| crystal | system | functional | remark | result |
|---|---|---|---|---|
| Zn(acac) adsorbed on Ir(111) | acac: acetylacetonate | rev-vdW-DF2 | - | smallest bond length between Zn of the adsorbate and Ir of the surface 2.55 Å; smallest bond length between C of the adsorbate and Ir of the surface 2.19 Å; smallest bond length between O of the adsorbate and Ir of the surface 2.09 Å; maximum C–C bond distance in the adsorbate 1.52 Å; maximum Zn-O bond length within the adsorbate 2.21 Å; maximum C-O bond length within the adsorbate 1.40 Å |
| on Mo(110), the step BHOC(CH3)(CHC(CH3)(O))(a) → acac(a) + BH(a) | acac: acetylacetonate | harmonic transition-state theory on RPBE//rev-vdW-DF2 | - | base-10 logarithm of the forward reaction rate constant in s⁻¹ at 200 °C 2.0; base-10 logarithm of the forward reaction rate constant in s⁻¹ at 300 °C 3.9; base-10 logarithm of the forward reaction rate constant in s⁻¹ at 400 °C 5.3; log10 of the backward rate constant in site⁻¹ s⁻¹ at 300 °C and unit coverages 2.4 |
| amorphous In-Zn oxide (In:Zn = 5:1) | In atom (bonded to 6 O; 2.88 Å from the defect) at interstitial H (charge -1; as a hydroxyl; nearest metals In at 2.7 Å, In at 2.8 Å, In at 2.8 Å, In at 2.8 Å and In at 2.9 Å) | r2SCAN meta-GGA | not checked against measurements; a learned potential made the glass; metals trap two of the electrons, and in HSE06 such forms are almost never as stable as charge +1; includes a lasting rearrangement of the glass; without the cell's charged background, about 0.2 eV higher per unit of positive charge; with the core hole its sign may differ | initial-state In 1s core-level binding energy shift relative to the In average in the defect-free film 0.06 eV; change in the atom's initial-state In 1s binding energy on introducing the defect 0.15 eV |
| Σ49 (9-14)[11-2] symmetric tilt grain boundary in bcc Nb | - | RPBE | not checked against measurements; a lower structure may exist; may depend on the cell's size | interfacial work of separation 3.02 J/m² |
| Sn-substituted 3C-SiC (F-43m, 1.56% of the C sublattice, dopant concentration 7.6×10²⁰ cm⁻³) | periodic array of neutral dopants, at the undoped r2SCAN lattice, no spin-orbit coupling | TASK on r²SCAN geometries | not checked against measurements | calculated mean energy of the lowest impurity band in the gap (above the valence band edge) 0.74 eV; calculated bottom of the lowest impurity band in the gap (above the valence band edge) 0.54 eV; calculated top of the lowest impurity band in the gap (above the valence band edge) 1.24 eV; filling of the lowest impurity band in the gap 100 %; share on Sn of the lowest impurity band in the gap 34 %; share on Sn's neighbors of the lowest impurity band in the gap 21 % |
| AlF3 + Zn(C2H5)2 → Al(C2H5)F2 + Zn(C2H5)F (gas-phase ligand exchange) | - | ωB97M-V//ωB97X-D3(BJ) | - | Eckart κ(T) for the highest transition state at T = 100 °C 1; Eckart κ(T) for the highest transition state at T = 200 °C 1; Eckart κ(T) for the highest transition state at T = 300 °C 1; Eckart κ(T) for the highest transition state at T = 400 °C 1 |
| clean p(2×2)-reconstructed Si0.5Ge0.5(100) surface with asymmetric dimers | surface Ge atom (bonded to 2 Si and Ge, and to Si of the adsorbate; 0.5 Å below the adsorbate-free surface's top heavy atom) beside reacted SiH2I2 (split into H2ISi (on Ge and Si) and I (on Si)), coverage 0.82 per nm² | r²SCAN on r²SCAN+rVV10 geometries | one random arrangement of the alloy; other products may be lower | Ge Bader charge (ground state) -0.24 e; net Bader charge of the core-ionized germanium atom, core-hole charge included -0.89 e |
| amorphous SiO2 surface with an OH density of 4.1 nm⁻² | H2 adsorbed on a full inhibitor layer of (diethylamino)trimethylsilane (bound by SiMe3(NEt2) + H* → SiC3H9* + C4H11N; 2.8 per nm²), 1.45 nm² cell, gas at 10 Pa | transition-state theory on optB88-vdW//r²SCAN+rVV10 | r2SCAN+rVV10 missed its lab check on layers' densities and losses; one patch of a glass that a learned potential made; the slab has a lower form | log10 of the equilibrium site occupancy (fraction of sites) by the intact molecule at 250 °C, neglecting reactions -6.3 |